Calculated properties

Within r2SCAN+rVV10, the reaction C5H9O2* + H* → tBuCOOH at a full inhibitor layer of pivalic acid (bound by tBuCOOH + OH* → C5H9O2* + H2O; 0.7 per nm²) on methylated a-SiO2 representing SiOCH, with surface densities of 2.8 nm⁻² for Si-CH3 and 1.4 nm⁻² for OH (lateral cell area: 1.45 nm²) (remark: this method missed its lab check on layers' densities and losses; a lower path may exist; one patch of a glass that a learned potential made; the products lie above the transition state; the saddle may be that of another motion; the slab may have a lower form) is found to have an activation energy of 0.91 eV.
Within HSE06-D3(BJ)//r2SCAN+rVV10, the reaction N-H* + AlHMe2 → N-AlHMe* + CH4 (AlHMe2 = hydridodimethylaluminium) on amorphous Si3N4, surface groups: 4.3 NH2/nm² + 4.3 NH/nm² (lateral cell area: 1.16 nm²) (remark: r2SCAN+rVV10 missed its lab check on barriers; a higher saddle may lie on the way; its edge-sharing tetrahedra may be unusually reactive; one patch of a glass that a learned potential made; the slab has a lower form) is found to have an activation energy from the adsorbed state of 1.26 eV and an ETS − E(separated reactants) of -0.72 eV.